Calculations on Se [P3121] (at 1 GPa) with PBE+D3(BJ) yield a ρ of 5.616 g/cm3, a mean distance to the closest neighbouring atom of 2.452 angstrom and a shortest Se–X distance (X any atom) of 2.452 angstrom. Experiment gives Se (α, blue, hexagonal, P3121) at ambient pressure a density of 4.79 g/cm³ (293 K). Calculations on orthorhombic PtAgCuIn [Pmmm] with DFT-PBEsol yield a ρ of 12.70 g/cm3, a mean distance to the closest neighbouring atom of 2.770 angstrom, a lattice parameter a of 3.906 angstrom, a unit-cell parameter b of 3.929 angstrom, a lattice parameter c of 4.101 angstrom and a ⟨d⟩ from the In site to its 12 NNs of 2.814 angstrom. With DFT-PBEsol, we obtain for cubic ordered MgHf0.5Ti0.5O3 [Fm-3m] a ρ of 5.066 g/cm3, a mean distance to the closest neighbouring atom of 2.096 angstrom, a lattice parameter a of 7.864 angstrom and a ⟨d⟩ from the Mg site to its 12 NNs of 2.781 angstrom. With DFT-r2SCAN, we obtain for cubic HfNi4Sn [F-43m] (-2% isotropic strain within the (001) plane) a ρ of 11.25 g/cm3, a mean distance to the closest neighbouring atom of 2.508 angstrom, a shortest Hf nearest-neighbour distance of 2.791 angstrom, a largest Hf–ligand distance in the first coordination shell of 2.944 angstrom and a strain along the (001) plane normal of 2.333 %. With PBE+D3(BJ), we obtain for WSeTe [P-6m2] a ρ of 9.887 g/cm3, a mean distance to the closest neighbouring atom of 2.629 angstrom, a lattice parameter a of 3.380 angstrom, a lattice parameter c of 13.26 angstrom and a ⟨d⟩ from the W site to its 6 NNs of 2.629 angstrom. With DFT-PBEsol, we obtain for cubic Ta6AuCu [Pm-3] a ρ of 16.58 g/cm3, a mean distance to the closest neighbouring atom of 2.630 angstrom, a lattice parameter a of 5.128 angstrom and a ⟨d⟩ from the Cu site to its 12 NNs of 2.864 angstrom. With DFT-PBE, we obtain for monoclinic TiSi3O8 [C2/m] a ρ of 4.147 g/cm3, a mean distance to the closest neighbouring atom of 1.799 angstrom, a lattice parameter a of 8.632 angstrom, a unit-cell parameter b of 5.560 angstrom, a lattice parameter c of 4.341 angstrom and an angle between the a and c axes of the conventional cell of 90.84 degrees. With rev-vdW-DF2, we obtain for trigonal AuBNBr [P3m1] a ρ of 7.674 g/cm3, a mean distance to the closest neighbouring atom of 1.814 angstrom, a lattice parameter a of 3.436 angstrom, a lattice parameter c of 6.386 angstrom and a ⟨d⟩ from the Br site to its 3 NNs of 2.361 angstrom. With DFT-PBE, we obtain for tetragonal ordered Si0.25Ge0.75 [P-4m2] a ρ of 4.466 g/cm3, a mean distance to the closest neighbouring atom of 2.448 angstrom, a lattice parameter a of 4.014 angstrom, a lattice parameter c of 5.675 angstrom and a ⟨d⟩ from the Si site to its 4 NNs of 2.437 angstrom. With DFT-PBEsol, we obtain for rhombohedral LiSbS3 [R3c] a ρ of 3.778 g/cm3, a mean distance to the closest neighbouring atom of 2.479 angstrom, a lattice parameter a of 6.344 angstrom, a lattice parameter c of 17.02 angstrom and a ⟨d⟩ from the Li site to its 6 NNs of 2.510 angstrom. With DFT-PBEsol, we obtain for rhombohedral SiZrO4 [R-3m] a ρ of 5.438 g/cm3, a mean distance to the closest neighbouring atom of 1.948 angstrom, a lattice parameter a of 3.535 angstrom, a lattice parameter c of 15.52 angstrom and a ⟨d⟩ from the Si site to its 8 NNs of 2.017 angstrom. Experimentally, SiZrO4 (α, I41/amd) has a density of 4.7 g/cm³. Calculations on trigonal Ta3WS7Se [P3m1] with PBE+D3(BJ) yield a ρ of 7.709 g/cm3, a mean distance to the closest neighbouring atom of 2.462 angstrom, a lattice parameter a of 3.280 angstrom, a lattice parameter c of 23.81 angstrom and a ⟨d⟩ from the W site to its 6 NNs of 2.434 angstrom.